Task: estimate the RPBE result for the (01-14) surface plane of trigonal La3GeTe2 (space group P-3m1, no. 164).
Answer: RPBE adsorption energy of H -0.03 eV

Task: estimate the RPBE result for the (001) surface plane of tetragonal Mg5Pd6Bi intermetallic (space group P4/mmm, no. 123).
Answer: RPBE adsorption energy of H -0.03 eV

Task: estimate the RPBE result for the (001) surface plane of tetragonal barium magnesium silicide BaMgSi (space group P4/nmm, no. 129) (slab: large).
Answer: RPBE adsorption energy of H 0.31 eV, ΔE_CO* (RPBE) -0.38 eV and ΔE_H* − ΔE_CO* from RPBE 0.69 eV

Task: estimate the RPBE result for the (001) surface plane of tetragonal Mg2Ti3Pd17Au6 intermetallic (space group P4/mmm, no. 123).
Answer: RPBE adsorption energy of H 0.07 eV, ΔE_OH* (RPBE) -0.16 eV and ΔE_H* − ΔE_OH* from RPBE 0.23 eV

Task: estimate the RPBE result for RhIn13Bi13 (space group R3) (remark: −0.08 eV and +0.24 eV on other faces).
Answer: RPBE adsorption energy of H 0.29 eV

Q: What does RPBE give for the (001) surface plane of monoclinic palladium rhodium telluride Pd5RhTe4 (space group C2, no. 5) (remark: relaxed again to a volume 9% larger than its try's)?
A: The RPBE adsorption energy of H is 0.00 eV.

Q: What does RPBE give for the (10-14) surface plane of rhombohedral Ti2CN (space group R-3m, no. 166) (slab: large)?
A: The RPBE adsorption energy of H is 0.14 eV.

Task: estimate the RPBE result for the (111) surface plane of tetragonal Mg8TiHg7 intermetallic (space group I4/mmm, no. 139).
Answer: RPBE adsorption energy of H -0.44 eV

Q: What does RPBE give for the (001) surface plane of monoclinic niobium molybdenum oxide NbMoO4 (space group P2_1, no. 4) (slab: large)?
A: The RPBE adsorption energy of H is 0.13 eV.

Q: What does RPBE give for the (001) surface of Rh2ZnTe (space group P4/nmm) (slab: large)?
A: The RPBE adsorption energy of H is -0.12 eV, the ΔE_OOH* (RPBE) is 4.76 eV and the ΔE_H* − ΔE_OOH* from RPBE is -4.88 eV.

Task: estimate the RPBE result for the (001) surface plane of tetragonal strontium ruthenium phosphide Sr8Ru15P16 (space group P-4m2, no. 115) (slab: large).
Answer: RPBE adsorption energy of H -0.32 eV, ΔE_CH3* (RPBE) 0.43 eV and ΔE_H* − ΔE_CH3* from RPBE -0.76 eV

Q: What does RPBE give for the (10-10) surface of NiAs-type PtBi (space group P63/mmc)?
A: The RPBE adsorption energy of H is -0.31 eV.

Q: What does RPBE give for the (100) surface plane of orthorhombic strontium tantalum nitride Sr2TaN3 (space group Cmc2_1, no. 36) (slab: large)?
A: The RPBE adsorption energy of H is -0.33 eV.